formula & symmetry & case & method & remark & quadrupole coupling eQVzz/h of ¹¹⁵In [MHz] & net spin on the atom (in its Voronoi cell) [electrons] \\
\hline
bixbyite In2O3 & Ia-3 & interstitial O, charge -1, spin 1/2, about C1 symmetry, nucleus: In with 6 O at 2.14 to 2.23 Å, 3.64 Å from the atom with the most spin & r²SCAN on HSE06 geometries & this charge is never the stable one & 143 & -0.001 \\